[PBEsol] Co3In2S2 (space group R-3m), neutral N interstitial defect, 28-atom supercell, referenced to the pure elements: E_form = 0.92 eV
[PBE] Pb6SeSTe4 (space group Cmmm) (remark: doubtful: the gap is so narrow that the bands may be inverted): hole effective mass (harmonic mean over directions) = 0.113 m₀
[PBE] α-tungsten diphosphide, (1 0 0) surface, 7.4-Å-thick slab: work function Φ = 4.87 eV
[LDA] Hf2TiC3 (space group P-3m1) (remark: doubtful: it includes the strain energy of another functional's geometry): formation energy per atom = -0.95 eV per atom